Computed values

* (10-10) beta-Be<sub>3</sub>N<sub>2</sub> surface: r2SCAN+rVV10 ionization potential 5.18 eV
* CsLuTe<sub>2</sub> (cesium lutetium telluride) in No. 164, (10-12) surface: r2SCAN+rVV10 ionization potential 4.12 eV
* Ba2PdSb in Fm-3m, (311) surface: DFT (r2SCAN) ionization potential 2.07 eV
* SrZrO3 in Pnma, (101) surface: r2SCAN+rVV10 ionization potential 6.38 eV
* Al<sub>4</sub>Hf<sub>3</sub>S<sub>12</sub> (aluminum hafnium sulfide) in No. 12, (0 0 1) surface: r2SCAN+rVV10 ionization potential 6.91 eV
* (0 0 1) Ce<sub>2</sub>N<sub>2</sub>Te surface in No. 139: DFT (r2SCAN) ionization potential 5.89 eV
* CaMg2N2 in P-3m1, (0001) surface: DFT (r2SCAN) ionization potential 3.23 eV
* (0 0 1) BeCsBN<sub>2</sub> surface in No. 69: r2SCAN+rVV10 ionization potential 1.17 eV
* CaPb<sub>2</sub>O<sub>5</sub> (calcium lead oxide) in No. 15, (1 0 0) surface: r2SCAN+rVV10 ionization potential 6.42 eV